Computed values

Crystal & System & Theory & Vibrational zero-point energy [eV] \\
\hline
gaseous Zr(NMe2)⁻ & triplet, anion of: (dimethylamido)zirconium & ωB97X-D3(BJ) & 2.178 \\
gaseous HfI(NMe2)2 & name: bis(dimethylamido)iodohafnium & ωB97X-D3(BJ) & 4.469 \\